Calculations on GeSbTe3 in C2/m with HSE06+D3 yield a heat of formation of -0.1 eV atom⁻¹.

Calculations on dysprosium gold antimonide (Dy3Au3Sb4) in I-43d with HSE06 (remark: 4f levels left out) yield a computed min. direct gap of 1.13 eV and a computed fundamental gap including spin–orbit effects of 0.86 eV.

With PBE0, we obtain for SrAcGaTiO6 in P4/nmm a computed bandgap energy of 5.7 eV.

With r²SCAN+U+rVV10, we obtain for NiGaAlO4 in P4122 a K0 of 225 GPa.

Calculations on TiAl7 in P4/mmm (spin-orbit: if heavy) with isotropic Eliashberg theory in r²SCAN yield a superconducting Tc within the isotropic approximation to Eliashberg theory of 4.0 K.

Calculations on sodium lanthanum oxide in I4_1/amd with HSE06 yield a computed min. direct gap of 4.74 eV and a computed fundamental gap including spin–orbit effects of 4.63 eV.

Calculations on the (10-11) face of scandium molybdenum nitride (ScMoN2) in P6_3/mmc with r2SCAN yield an E_surf of 1.2 J/m².

Calculations on lutetium zinc sulfide (Lu2ZnS4) in Fd-3m with G₀W₀@r²SCAN yield a computed Eg,dir − Eg (G0W0, no excitonic effects) of 0.00 eV.

With r2SCAN, we obtain for NaIO3 in Pnma a high-frequency dielectric constant ε∞ (r2SCAN) of 3.21.

Calculations on Nb6PtPb intermetallic in F4_132 with r2SCAN yield a cell volume per atom of 18 Å³/atom.

With r²SCAN+rVV10, we obtain for the (1 2 1) face of Nd2AlTiO5N in P2_1/m (remark: perhaps lowered by a distortion) an E_surf of 1.6 J/m².

Calculations on Ta2Mo4C3N3 in Amm2 with the Boltzmann equation for a metal (r²SCAN, scaled by Ziman's formula, with PBEsol's spin-orbit correction) yield a ρph(77 K) from Ziman's resistivity formula of 0.62 uOhm cm.

Calculations on barium hafnium titanium oxide (Ba4HfTi3O12) in R3m with r2SCAN yield a D_calc of 6.66 g cm⁻³, an energy relative to competing phases of 8 meV per atom and a cohesion energy of 6.59 eV atom⁻¹.

With r²SCAN+D4, we obtain for the (0001) surface of Pt3Se4 in R-3m an E_surf of 0.3 J/m².

Calculations on Zn2GaO2N in Cmc21 (temperature: 300) with Boltzmann equation in r²SCAN yield a lattice thermal conductivity (κxx + κyy + κzz)/3 at 300 K in r2SCAN of 34.9 W/m·K, a smallest eigenvalue of the κL tensor at 300 K (r2SCAN-BTE) of 24.88 W/m·K, a ratio of κL in the most conductive direction to that in the least conductive at 300 K (Boltzmann transport, r²SCAN) of 1.64, a r2SCAN BTE mode-averaged phonon linewidth normalized by frequency at 300 K of 0.79 % and a ratio of coherence conductivity κc to total lattice thermal conductivity κL at 300 K (BTE with the r2SCAN functional) of 0.75 %.

Calculations on the (1 0 2) face of copper zinc aluminum selenide (CuZn2AlSe4) in I-42m with r2SCAN yield an E_surf of 0.5 J/m².